Simulation summary

Compound; Space group; System; Theory; Remark; Result
CaH2PbO2Br2; No. 8; -; DFT (r2SCAN); -; volume 18.4 Å³ per atom
paratellurite (tellurium dioxide); -; P_O, 3.12% P; DSH; -; "calculated gap between filled and empty levels 2.092 eV; net spin moment of the cell 1 μB; largest spin moment on one atom 0.491 μB"
RhMnSrGe2; No. 119; -; DFT (PBEsol); -; net moment 0.48 μB per atom
(11-20)-oriented In3Au4Sb3 surface; No. 156; 4.6 Å film; DFT (PBEsol); -; density of states within about 0.2 eV of the Fermi level 0.488 states/eV per atom
B1 barium oxide; -; Zr_Ba, 1 in 16; DD-r2SCANH; doubtful; "net spin moment of the cell 0.250 μB; largest spin moment on one atom 0.005 μB"
YSc6Se7S; P1; close pair; DFT (LDA); doubtful: it includes the strain energy of another functional's geometry; interaction energy of the pair (negative for attraction) 0.277 eV
(010)-oriented W3Ti surface; No. 71; 8.9 Å film; DFT (LDA); doubtful: it includes the strain energy of another functional's geometry; surface energy 3.27 J/m²
Ti4SiBi2; No. 140; -; DFT (r2SCAN); -; density of states within about 0.4 eV of the Fermi level 0.955 states/eV per atom